r²SCAN+rVV10 gives the reaction Si2H6(g) → SiH3* + SiH3* (dissociative adsorption) at two neighbouring top atoms (bare Si and bare Si) on otherwise hydrogen-terminated Si(111) surface (1.15 nm² surface cell) (remark: not checked against measurements) an adsorption energy before reaction (negative if bound) of -0.31 eV and a reaction energy (from the separated reactants to the product) of -2.79 eV. rev-vdW-DF2//r²SCAN+rVV10 gives the reaction O-H* + Ta(NMe2)5 → O-Ta(NMe2)4* + HNMe2 (first ligand exchange) on α-cristobalite SiO2(101) with 4.9 single silanols per nm² (1.63 nm² cell) (remark: not checked against measurements) an adsorption energy before reaction (negative if bound) of -0.79 eV, a reaction energy (from the separated reactants to the separated products) of -1.02 eV, a reaction energy (from the separated reactants to the separated products, at the best site found) of -1.42 eV, a reaction energy (from the separated reactants to the adsorbed products, before desorption) of -1.64 eV and a desorption energy of the gaseous product of 0.62 eV.